Within LDA, the (100) facet of PdSe2 in Pa-3, No. 205 (thickness t = 6.2 Å) is found to have a surface energy of 0.42 J/m2. Within r²SCAN+rVV10, the (110) surface of PtNiSi2 in P4mm (9.2 Å film) (remark: doubtful: it includes the strain energy of another functional's geometry) is found to have a surface energy of 1.04 J/m2. The (100) facet of ordered SrZr0.5Ti0.5O3 in I4/m, No. 87 (thickness t = 11.4 Å) was studied in PBE, where its surface energy equals 0.93 J/m2. The (110) facet of ordered CsBr0.5I0.5 in P4/mmm, No. 123 (thickness t = 12.4 Å) was studied in r²SCAN, where its surface energy equals 0.15 J/m2. The (100) facet of PtBi2 in I4/mmm, No. 139 (thickness t = 8.5 Å) was studied in PBEsol, where its surface energy equals 0.70 J/m2. The (110) facet of B2 AuMg (thickness t = 4.6 Å) was studied in PBEsol, where its surface energy equals 0.97 J/m2. The (111) facet of Fe in Fm-3m, No. 225 (thickness t = 9.8 Å) was studied in CHGNet 0.3.0 (machine-learned potential), where its surface energy equals 1.28 J/m2. When Fe (δ, Im-3m) is measured, the mean surface energy is 2.22 J/m² (high temperature, near melting point). The (010) facet of Na2CdCl4 in Pbam, No. 55 (thickness t = 11.8 Å) was studied in PBEsol, where its surface energy equals 0.23 J/m2. Within PBEsol, the (110) surface of CrFe2Al in Fm-3m (7.9 Å film) (remark: doubtful) is found to have a surface energy of 2.67 J/m2. The (010) facet of W3Ag in Cmmm, No. 65 (thickness t = 6.6 Å) was studied in EAM (force field), where its surface energy equals 2.04 J/m2. Within PET-OMat-S (machine-learned potential), the (001) facet of PdNiGeSi in P2_1/m, No. 11 (thickness t = 18.0 Å) is found to have a surface energy of 1.07 J/m2. The (010) facet of CoFe2 in Cmmm, No. 65 (thickness t = 17.6 Å) was studied in LDA, where its surface energy equals 2.91 J/m2. Within PET-OMAD-S (machine-learned potential), the (010) facet of ordered Zr0.5Ti0.5C in Pmmn, No. 59 (thickness t = 9.0 Å) is found to have a surface energy of 1.79 J/m2. Within SevenNet-0 (machine-learned potential), the (10-10) surface of wurtzite ZnO in P63mc (5.6 Å film) is found to have a surface energy of 0.75 J/m2. The (110) facet of zinc-blende FeN in F-43m, No. 216 (thickness t = 5.9 Å) was studied in RPBE (remark: doubtful: it includes the strain energy of another functional's geometry), where its surface energy equals 1.21 J/m2. The (001) facet of MnNi2Ge2 in Cmcm, No. 63 (thickness t = 9.6 Å) was studied in PBE (remark: doubtful: it includes the strain energy of another functional's geometry), where its surface energy equals 0.64 J/m2. Within PBE, the (10-10) facet of Sc2AlN3 in P-3m1, No. 164 (thickness t = 10.7 Å) (remark: doubtful: it includes the strain energy of another functional's geometry) is found to have a surface energy of 3.00 J/m2. The (11-20) facet of La2NiSi3 in P-6m2, No. 187 (thickness t = 6.0 Å) was studied in SevenNet-l3i5 (machine-learned potential), where its surface energy equals 0.96 J/m2. Within WC, the (001) surface of FeCoSi4 in C2/m (12.9 Å film) (remark: doubtful: it includes the strain energy of another functional's geometry) is found to have a surface energy of 2.20 J/m2. The (11-20) facet of Ge2SiC in P3m1, No. 156 (thickness t = 7.0 Å) was studied in r²SCAN (remark: doubtful: it includes the strain energy of another functional's geometry), where its surface energy equals 0.50 J/m2. Within MACE-MPA-0 (machine-learned potential), the (010) surface of KAgO2 in P21/c (5.6 Å film) is found to have a surface energy of 0.54 J/m2. Within PBE+D3, the (0001) surface of β-Ge3N4 in P63/m (7.7 Å film) (remark: doubtful: it includes the strain energy of another functional's geometry) is found to have a surface energy of 2.15 J/m2. Within PET-OMat-S+D3(BJ) (machine-learned potential), the (11-20) facet of GaAlNP in P3m1, No. 156 (thickness t = 5.3 Å) is found to have a surface energy of 0.93 J/m2. Within PBEsol, the (001) facet of marcasite FeTe2 (thickness t = 7.8 Å) (remark: doubtful: it includes the strain energy of another functional's geometry) is found to have a surface energy of 1.15 J/m2.